Computed values

| crystal | symmetry | system | functional | remark | result |
|---|---|---|---|---|---|
| Si(100)-(2×1), with one H on each dimer atom | - | band of the rock of CH2 bonded to C and Si (mixed with the symmetric Si-O stretch of O bonded to C and Si; 2 modes per cell) at the reacting site after the step Si-H* + Si(nPr)(OMe)3 → Si-Si(nPr)(OMe)2* + MeOH, 1.2 nm² cell | r2SCAN+rVV10 | the product may have lower forms | harmonic wavenumber (intensity-weighted mean) 700 cm-1; harmonic wavenumber with D in place of H 605 cm-1 |
| germanium (100)-(2×1) surface with one OH group and one hydrogen atom per dimer and the groups lined up on one side of the row | - | band of the rock of CH3 bonded to Si (the highest in wavenumber of 3 such; 3 modes per cell) at the reacting site after the step O-H* + SiMe3(NMe2) → O-SiMe3* + HNMe2, 1.3 nm² supercell | r2SCAN+rVV10 | the product may have lower forms | harmonic wavenumber (intensity-weighted mean) 855 cm-1; harmonic wavenumber with D in place of H 738 cm-1 |
| α-quartz SiO2 | P3221 | C on Si's site next to interstitial K, charge 0, C1 symmetry, local vibrational mode: the highest of 3, mainly a stretch of O-C | PBEsol at r2SCAN's lattice | its lab check passed, but had no case like this | harmonic wavenumber 1342 cm-1 |
| monoclinic hafnium oxide | P2_1/c, no. 14 | indium substituting for hafnium next to carbon substituting for oxygen, charge +3, at a 3-fold site of O, C1 symmetry, local vibrational mode: the 3rd highest of 3 | HSE06 at r2SCAN's lattice | its lab check passed, but had no case like this; the structure may be metastable in r2SCAN | harmonic wavenumber 930 cm-1 |
| β-silicon nitride | - | carbon substituting for silicon next to carbon substituting for nitrogen, charge 0, Cs symmetry, local vibrational mode: the 3rd highest of 3, in a phonon gap | RPBE at r2SCAN's lattice | its lab check passed, but had no case like this; may lie within the host's longitudinal optical band | harmonic wavenumber 754 cm-1 |
| 4H-silicon carbide | - | oxygen interstitial defect next to a nitrogen interstitial defect, 4H polytype, charge +1, Cs symmetry, local vibrational mode: the highest of 5 found about its light atoms | RPBE at r2SCAN's lattice | - | harmonic wavenumber 1313 cm-1 |
| clean α-Al2O3(0001) surface | - | band of the rock of CH3 bonded to Si (mixed with the antisymmetric Si-C stretch of CH3 bonded to Si; the 3rd highest in wavenumber of 3 such; 2 modes per cell) at the reacting site after the step SiMe3(NMe2) → SiMe3* + NMe2*, 1.4 nm² supercell | rev-vdW-DF2 | such values missed their lab check in r2SCAN+rVV10; the product may have lower forms | harmonic wavenumber (intensity-weighted mean) 705 cm-1 |
| gaseous SeBr3⁺ | - | singlet, cation of: selenium tribromide | ωB97X-D3(BJ) | - | harmonic wavenumber (mode 1 of 6 in ascending order) 104 cm-1; harmonic wavenumber (mode 2 of 6 in ascending order) 104 cm-1; harmonic wavenumber (mode 3 of 6 in ascending order) 140 cm-1; harmonic wavenumber (mode 4 of 6 in ascending order) 322 cm-1; harmonic wavenumber (mode 5 of 6 in ascending order) 339 cm-1; harmonic wavenumber (mode 6 of 6 in ascending order) 339 cm-1 |
| GaAs (gallium arsenide) | - | oxygen interstitial defect, charge 0, C1 symmetry, local vibrational mode: the highest of 2, an asymmetric As-O-Ga stretch | HSE06 at r2SCAN's lattice | - | harmonic wavenumber (64-site cell, one k-point) 859 cm-1 |
| clean AlAs(110) | - | band of the skeletal bend at C bonded to As and three C (mixed with the rock of CH3 bonded to C; the 3rd highest in wavenumber of 3 such; 2 modes per cell) at the reacting site after the step AsH2C(CH3)3(g) → AsHC(CH3)3* + H* (at two bonded surface atoms (bare Al and bare As)), 1.4 nm² supercell | r2SCAN+rVV10 | the product may have lower forms | harmonic wavenumber (intensity-weighted mean) 389 cm-1; harmonic wavenumber with D in place of H 325 cm-1 |
| AlN(10-10) with NH2 and H coadsorbed one per site on all first-layer Al and N atoms respectively | - | band of the symmetric N-H stretch of weakly hydrogen-bonded NH2 bonded to Al (3 modes per cell) at the reacting site after the step N-H* + HfCl4 → N-HfCl3* + HCl, 0.9 nm² supercell | rev-vdW-DF2 | the product may have lower forms | harmonic wavenumber (intensity-weighted mean) 3367 cm-1 |